DFT results

Within transition-state theory on r2SCAN+rVV10, the reaction O-H* + HfCl4 → O-HfCl3* + HCl at a full inhibitor layer of methanesulfonic acid (bound by MeSO3H + OH* → CH3SO3* + H2O; 3.4 per nm²), less one molecule per cell, on amorphous SiO2 with 4.1 OH per nm² (1.45 nm² cell, gas at 10 Pa) (remark: not checked against measurements; one patch of a glass that a learned potential made; the slab has a lower form; with estimated vibrations) is found to have an Arrhenius activation energy referenced to the adsorbed state at 250 °C of 0.87 eV, a log10(ν / s⁻¹) of the reaction out of the adsorbed state at 250 °C of 13.1, a log10 of the surface reaction rate constant relative to the adsorbed state, k in s⁻¹, T = 250 °C of 4.7, a log10 of the reverse rate constant in s⁻¹ at 250 °C of 11.3 and a log10 of the reaction probability per surface collision at 250 °C of -1.3. The reaction [C6H3N3]H* + RuO4 → [C6H3N3]ORuO2(OH)* at a full inhibitor layer of benzotriazole (bound by benzotriazole + NH2* → C6H4N3* + NH3; 3.4 per nm²), less one molecule per cell, on a-Si3N4 with an areal density of 4.3 per nm² for NH2 and 4.3 per nm² for NH (at a gas pressure of 10 Pa, in a 1.16 nm² simulation cell) was studied in transition-state theory on HSE06-D3(BJ)//r2SCAN+rVV10 (remark: not checked against measurements; its edge-sharing tetrahedra may be unusually reactive; one patch of a glass that a learned potential made; the slab has a lower form; with estimated vibrations), where its Arrhenius activation energy referenced to the adsorbed state at 250 °C equals 0.94 eV, its log10 of the surface reaction rate constant relative to the adsorbed state, k in s⁻¹, T = 250 °C equals 2.9, its log10 of the reverse rate constant in s⁻¹ at 250 °C equals -12.2 and its log10 of the reaction probability per surface collision at 250 °C equals -7.1. Within transition-state theory on rev-vdW-DF2//r2SCAN+rVV10, the reaction Ru(EtCp)2 → C14H17Ru* + H* (by C-H scission; Ru(EtCp)2 = bis(ethylcyclopentadienyl)ruthenium) at a full inhibitor layer of 1,2,4-triazole (bound by triazole → C2H3N3*; 3.8 per nm²), less one molecule per cell, on clean Ru(0001) surface (at a gas pressure of 10 Pa, in a 1.57 nm² simulation cell) (remark: not checked against measurements; with estimated vibrations) is found to have an Arrhenius activation energy referenced to the adsorbed state at 250 °C of 0.27 eV, a log10 of the surface reaction rate constant relative to the adsorbed state, k in s⁻¹, T = 250 °C of 10.2, a log10 of the reverse rate constant in s⁻¹ at 250 °C of 6.6 and a log10 of the reaction probability per surface collision at 250 °C of -0.7. The reaction O-H* + Hf(MeCp)2Me(OMe) → O-Hf(MeCp)2Me* + MeOH (Hf(MeCp)2Me(OMe) = methoxo(methyl)bis(methylcyclopentadienyl)hafnium) at a full inhibitor layer of trimethoxy(propyl)silane (bound by Si(nPr)(OMe)3 + H* → SiC5H13O2* + CH4O; 2.5 per nm²), less one molecule per cell, on amorphous HfO2 film surface with an areal OH density of 6.7/nm² (at a gas pressure of 10 Pa, in a 1.19 nm² simulation cell) was studied in transition-state theory on r2SCAN+rVV10 (remark: not checked against measurements; from a constrained structure, not a true saddle; one patch of a glass that a learned potential made; the products lie above the transition state; with estimated vibrations), where its Arrhenius activation energy referenced to the adsorbed state at 250 °C equals 1.62 eV, its log10(ν / s⁻¹) of the reaction out of the adsorbed state at 250 °C equals 10.8, its log10 of the surface reaction rate constant relative to the adsorbed state, k in s⁻¹, T = 250 °C equals -4.8 and its log10 of the reaction probability per surface collision at 250 °C equals -14.2. The reaction O-H* + MoO2Cl2 → O-MoO2Cl* + HCl at a full inhibitor layer of hexafluoroacetylacetone (enol) (bound by Hhfac + OH* → C5HO2F6* + H2O; 2.7 per nm²) on amorphous Al2O3 with 7.2 OH per nm² (1.11 nm² cell, gas at 10 Pa) was studied in transition-state theory on optB88-vdW//r2SCAN+rVV10 (remark: not checked against measurements; one patch of a glass that a learned potential made; the slab has a lower form; with estimated vibrations), where its Arrhenius activation energy referenced to the adsorbed state at 400 °C equals 1.36 eV, its log10 of the surface reaction rate constant relative to the adsorbed state, k in s⁻¹, T = 400 °C equals 1.4, its log10 of the reverse rate constant in s⁻¹ at 400 °C equals 7.9 and its log10 of the reaction probability per surface collision at 400 °C equals -11.8. Within transition-state theory on r2SCAN+rVV10, the reaction Hf(NMe2)4 → C8H23HfN4* + H* (by C-H scission; Hf(NMe2)4 = tetrakis(dimethylamido)hafnium) at a full inhibitor layer of 1,2,4-triazole (bound by triazole → C2H3N3*; 2.7 per nm²), less one molecule per cell, on bare W(110) (1.48 nm² cell, gas at 10 Pa) (remark: not checked against measurements; with estimated vibrations) is found to have an Arrhenius activation energy referenced to the adsorbed state at 250 °C of 0.78 eV, a log10(ν / s⁻¹) of the reaction out of the adsorbed state at 250 °C of 13.1, a log10 of the surface reaction rate constant relative to the adsorbed state, k in s⁻¹, T = 250 °C of 5.6, a log10 of the reverse rate constant in s⁻¹ at 250 °C of -1.7 and a log10 of the reaction probability per surface collision at 250 °C of 0.0. The reaction [C2H5O]* + MoO2Cl2 → Cl* + [C2H5O]MoO2Cl at a full inhibitor layer of ethanol (bound by EtOH → C2H5O* + ½ H2; 4.7 per nm²) on clean Cu(111) surface (at a gas pressure of 10 Pa, in a 1.48 nm² simulation cell) was studied in transition-state theory on r2SCAN+rVV10 (remark: not checked against measurements; a higher saddle may lie on the way; with estimated vibrations), where its Arrhenius activation energy referenced to the adsorbed state at 400 °C equals 0.77 eV, its log10(ν / s⁻¹) of the reaction out of the adsorbed state at 400 °C equals 13.2, its log10 of the surface reaction rate constant relative to the adsorbed state, k in s⁻¹, T = 400 °C equals 7.4, its log10 of the reverse rate constant in s⁻¹ at 400 °C equals 11.5 and its log10 of the reaction probability per surface collision at 400 °C equals 0.0.